First-principles data

compound & case & functional & remark & result \\
\hline
OH-terminated amorphous HfO₂ (6.7 OH nm⁻²) & H2O adsorbed on a full inhibitor layer of butanoic acid (bound by nPrCOOH + OH* → C4H7O2* + H2O; 5.0 per nm²), 1.19 nm² surface unit cell & optB88-vdW//r²SCAN+rVV10 & r2SCAN+rVV10 missed its lab check on layers' densities and losses; one patch of a glass that a learned potential made & molecular adsorption energy (negative if bound) -0.80 eV \\
OH-terminated amorphous SiO₂ (4.1 OH nm⁻²) & reaction O-H* + RuCpEt(CO)2 → O-RuEt(CO)2* + CpH (RuCpEt(CO)2 = dicarbonyl(cyclopentadienyl)(ethyl)ruthenium) at a full inhibitor layer of bis(dimethylamino)dimethylsilane (bound by SiMe2(NMe2)2 + H* → SiC4H12N* + C2H7N; 2.1 per nm²), less one molecule per cell,, A = 1.45 nm², P = 10 Pa & transition-state theory on ωB97M-V//r²SCAN+rVV10 & not checked against measurements; one patch of a glass that a learned potential made; the reference layer relaxed to a lower form; the slab has a lower form; with estimated vibrations & common logarithm of the forward reaction rate coefficient (per second, from the adsorbed state) at 250 °C -8.8 \\
clean (110) facet of W & H2 adsorbed on a full inhibitor layer of diethyl sulfide (bound by Et2S → C2H5S* + C2H5*; 2.7 per nm²), 1.48 nm² surface unit cell & r²SCAN+rVV10 & this method missed its lab check on layers' densities and losses; the reference surface relaxed to a lower form & molecular adsorption energy (negative if bound) -0.03 eV \\
clean (0001) facet of Ru & RuO4 adsorbed on a full inhibitor layer of HCOOH (bound by HCOOH → CHO2* + ½ H2; 7.6 per nm²), A = 1.57 nm², P = 10 Pa & transition-state theory on optB88-vdW//r²SCAN+rVV10 & not checked against measurements; with estimated vibrations & log10 of the equilibrium fractional coverage by the intact molecule at 250 °C, ignoring reactions -1.8 \\
pristine TiN(100) & H2 adsorbed on a full inhibitor layer of butanoic acid (bound by nPrCOOH → C4H7O2* + ½ H2; 5.6 per nm²), 1.78 nm² surface unit cell & RPBE//r²SCAN+rVV10 & r2SCAN+rVV10 missed its lab check on layers' densities and losses & molecular adsorption energy (negative if bound) 0.10 eV \\
bare Cu(111) & reaction Si(NCO)4 → Si(NCO)3* + NCO* at a full inhibitor layer of aniline (bound by aniline → C6H6N* + ½ H2; 5.4 per nm²), less one molecule per cell,, 1.48 nm² cell, gas at 10 Pa & transition-state theory on r²SCAN+rVV10 & not checked against measurements; a higher saddle may lie on the way; a surface atom is drawn up, over an unknown barrier; an unconfirmed saddle; the product can fall back, so it assumes a further step that takes 1 s; with estimated vibrations & log10(net TOF / s⁻¹) at 150 °C, without competing reactions -34.4; log10(net TOF / s⁻¹) at 250 °C, without competing reactions -30.6; log10(net TOF / s⁻¹) at 350 °C, without competing reactions -27.9 \\
β-Si3N4(0001) with 6.0 OH and 6.0 NH per nm², carrying the product of O-H* + Ru(EtCp)(NC4H4) → O-Ru(EtCp)* + pyrrole & reaction Ru(EtCp)* + H2 → RuH(EtCp)* + H* (with that H on an atom that held the fragment), A = 1.50 nm², P = 10 Pa & transition-state theory on optB88-vdW//r²SCAN+rVV10 & not checked against measurements; the product can fall back, so it assumes a further step that takes 1 s; the slab has a lower form & log10(net TOF / s⁻¹) at 150 °C, without competing reactions -12.3; log10(net TOF / s⁻¹) at 250 °C, without competing reactions -12.1; log10(net TOF / s⁻¹) at 350 °C, without competing reactions -11.9; log10(net TOF / s⁻¹) at 450 °C, without competing reactions -11.8 \\
a-Al₂O₃ with 7.2 F/nm² & reaction Mo(PhEt)2 → Mo(PhEt)* + PhEt (Mo(PhEt)2 = bis(ethylbenzene)molybdenum), 2.22 nm² surface unit cell & r²SCAN+rVV10 & not checked against measurements; a structure isn't fully relaxed; one patch of a glass that a learned potential made; the slab has a lower form & reaction energy from the separated reactants to the adsorbed products 1.01 eV; net reaction energy with reactants and products at infinite separation 1.68 eV; energy required to desorb the gaseous product 0.67 eV \\